Simulation summary

formula; space group; case; functional; cell volume per atom [Å³/atom]
ordered Sn0.4Ge0.6; #12; -; SevenNet-0 (machine-learned potential); 28.7
Au2ZnSiTe4; #121; -; hybrid DFT (HSE06); 29.4
YGe; #11; -; HSE12; 22.6
ordered Mo0.5W0.5Ge2; #65; -; hybrid DFT (HSE06); 14.9
SnHfO3; R3m; -4.5% biaxial strain in the (0001) plane; mBEEF; 13.6
Sc2GeS4; #166; -; rVV10; 23.3
SrCu3O4; #65; -; MACE-MPA-0 (machine-learned potential); 13.8
Hf3Ni2Ga; P4/mmm; -; PET-OMat-S (machine-learned potential); 16.8
MgCd4S2Se3; R3m; -3% uniaxial strain along [0001]; DFT (PBEsol); 26.0
Mg2NiO3; #164; -; DFT (PBEsol); 9.2
CdB; #166; -; r²SCAN+rVV10; 13.4
Zr3Mo; P4/nmm; -; HSE12+SOC; 21.3
SrNaN; I4mm; -; DFT (r2SCAN); 17.3
strontium diazenide; #139; -; HSE12; 15.1
ordered Si0.5Sn0.5; #187; at a pressure of 1 GPa; DFT (PBEsol); 26.4
KLi3O2; Pn-3m; -; MACE-MPA-0 (machine-learned potential); 13.2